Simulation summary

Formula & Space group & Case & Functional & Remark & Isotropic ¹¹⁹Sn hyperfine coupling a [MHz] & Axial ¹¹⁹Sn hyperfine coupling b (A∥ = a + 2b) [MHz] \\
\hline
rutile SnO2 & P42/mnm & Rh on Sn's site, charge +1, spin 1, about D2h symmetry, nucleus: Sn with 6 O at 2.06 to 2.07 Å, 4.77 Å from the atom with the most spin, mean of 4 alike & r2SCAN on HSE06 geometries & the isotropic part lacks core polarization & 3.21 & -0.24 \\